Au2GaSn2 (Cmc21), (010) surface, 6.5 Å film by hybrid DFT (HSE06) (remark: doubtful: the k-mesh, or the interpolation on it, may be too coarse) => work function Φ 4.14 eV
Y3PdZn2 (P4/mmm, #123), (110) surface, thickness t = 9.9 Å by DFT (LDA) => work function Φ 3.54 eV
ZrRh3Zn2 (P-3m1), (10-10) surface, 3.8 Å film by DFT (r2SCAN) => work function Φ 4.07 eV
Lu2Au2In (P4/mbm, #127), (100) surface, thickness t = 7.7 Å by hybrid DFT (HSE06) => work function Φ 3.70 eV
LaAgCu, (110) film, thickness ≈ 8 Å, indices referred to the ordered cell, Y substituted for the outermost La by DFT (PBEsol) => work function Φ 2.79 eV
Ge2Bi2Se5, bromine-for-selenium substitution (Br_{Se}) (next to 3 Bi) in a sheet, dopant: Br, 20% by vdW-DF3-opt2 (remark: doubtful) => work function Φ 4.59 eV
MoPt2Ge3 (Pmc21, #26), (110) surface, thickness t = 10.1 Å by SOGGA => work function Φ 4.67 eV
Ba2Sr2Zn (I4/mmm, #139), (101) surface, thickness t = 12.1 Å by hybrid DFT (HSE06) => work function Φ 2.37 eV
NdRu2Ge2 (I4/mmm, #139), (100) surface, thickness t = 6.3 Å by TASK => work function Φ 3.79 eV
IrCo4Al5 (P4/mmm), (101) surface, 11.2 Å film by HSE12s (remark: doubtful) => work function Φ 4.12 eV
Ca5Mg4Al (P4/mmm, #123), (101) surface, thickness t = 7.6 Å by hybrid DFT (HSE06) => work function Φ 2.90 eV
Hf3Zr3AuSb2 (P-62m, #189), (10-10) surface, thickness t = 13.3 Å by r²SCAN+SOC => work function Φ 4.00 eV